According to r2SCAN+rVV10, OH-terminated a-InGaZnO₄ with 5.2 HCl/nm² adsorbed (rearranged structure) (1.16 nm² surface cell) (remark: a rebuilt layer, which a real surface needn't reach; from a provisional projection; one patch of a glass that a learned potential made) has a mean ICOHP of the intact back bonds to Ga, In, Zn before the modification (surface O bonded to 1 H of the added atoms) of -4.92 eV and a mean ICOHP of the intact back bonds to Ga, In, Zn after the modification (surface O bonded to 1 H of the added atoms) of -3.99 eV.